Simulation summary

- TiSe (P63/mmc), (10-10) surface, 5.8 Å film: PBEsol ⟨d_NN⟩ 2.530 Å, z_max − z_min of the slab's atomic positions 4.875 Å, minimum interatomic distance 2.516 Å
- SrNi2As2 (I4/mmm), (100) surface plane, 4.2 Å film: PBE ⟨d_NN⟩ 2.433 Å, z_max − z_min of the slab's atomic positions 3.166 Å, minimum interatomic distance 2.301 Å
- GaAl2Sb3, film with its surfaces parallel to the (11-20) planes, about 9 Å thick ({110} on the underlying cubic axes), with Bi for the outermost Sb: PBEsol ⟨d_NN⟩ 2.670 Å, thickness excluding van der Waals radii 7.395 Å, substituent–host NN distance in the slab 2.704 Å
- alpha-Sc, (10-10) surface plane, 8.6 Å film: PBE ⟨d_NN⟩ 3.139 Å, z_max − z_min of the slab's atomic positions 6.510 Å, minimum interatomic distance 3.112 Å
- SnBi (Cmce), (001) surface plane, 13.0 Å film: PBEsol ⟨d_NN⟩ 3.098 Å, z_max − z_min of the slab's atomic positions 11.13 Å, minimum interatomic distance 3.020 Å
- ferruccite (NaBF4), (001) surface plane, 13.8 Å film: r2SCAN ⟨d_NN⟩ 1.548 Å, z_max − z_min of the slab's atomic positions 12.40 Å, minimum interatomic distance 1.389 Å
- HfTiN2 (P-6m2), (11-20) surface plane, 6.1 Å film: PBEsol ⟨d_NN⟩ 2.031 Å, z_max − z_min of the slab's atomic positions 4.574 Å, minimum interatomic distance 1.950 Å
- InGa2Al2Sb5 (R3m), (11-20) surface plane, 8.8 Å film: PBEsol ⟨d_NN⟩ 2.663 Å, z_max − z_min of the slab's atomic positions 7.695 Å, minimum interatomic distance 2.626 Å
- InAlN2 (Pmn21), (100) surface plane, 6.6 Å film: PBEsol ⟨d_NN⟩ 1.898 Å, z_max − z_min of the slab's atomic positions 5.274 Å, minimum interatomic distance 1.790 Å
- LaZnSbO (P4/nmm), (100) surface plane, 8.5 Å film: PBE ⟨d_NN⟩ 2.472 Å, z_max − z_min of the slab's atomic positions 6.819 Å, minimum interatomic distance 2.227 Å
- MgEu (Pm-3m), (110) surface, 11.3 Å film: PBE ⟨d_NN⟩ 3.386 Å, z_max − z_min of the slab's atomic positions 8.479 Å, minimum interatomic distance 3.357 Å
- ilmenite NaNbO3, (10-11) surface plane, 8.9 Å film: PBEsol ⟨d_NN⟩ 1.955 Å, z_max − z_min of the slab's atomic positions 8.409 Å, minimum interatomic distance 1.769 Å